Formula; Case; Functional; Remark; Result
bare wurtzite ZnO(10-10) surface; "surface Zn atom (bonded to 3 O, and to O of the adsorbate; level with the adsorbate-free surface's top heavy atom) beside intact adsorbed EtOH, coverage 0.75 per nm²"; r2SCAN+rVV10; -; "shortest Zn–O bond length 1.87 Å; longest Zn–O bond length 2.00 Å; length of the Zn-O bond to the adsorbed species 2.02 Å"
alpha-Al2O3; zinc–silicon defect pair (Zn_Al–Si_Al), charge +1, spin 1/2, about C1 symmetry, nucleus: O with 3 Al at 1.86 to 1.95 Å and 1 Zn at 2.07 Å, with the most spin; r2SCAN on HSE06 geometries; -; "¹⁷O quadrupole coupling constant -2.82 MHz; site spin magnetisation (Voronoi-cell integration) 0.176 electrons"
SiH2Cl2 adsorbed on GaAs(110), with one OH on each top Ga and one H on each top As; coverage 0.74 per nm², reacted: split into SiOH3Cl (with OH from the surface, unbound) and Cl (on Ga), 1 Si-Cl bond opened; HSE06-D3//r2SCAN+rVV10; "not checked against measurements; the surface is metastable, as it has a lower form; other products may be lower"; reactive adsorption energy relative to the gas-phase molecule (negative = exothermic) -1.82 eV
the reaction Rh(EtCp)(chd)* → Rh(chd)* + (EtCp)* on Rh(211) precovered with 7.9 NH per nm²; 1.78 nm² cell, chd: 1,3-cyclohexadiene; rev-vdW-DF2; "this method missed its lab check on clean surfaces' barriers; only an estimate, as no saddle converged; it binds differently on the clean surface; the clean surface's value is doubtful"; ΔΔE_TS (covered − clean, each vs. gas phase) 3.96 eV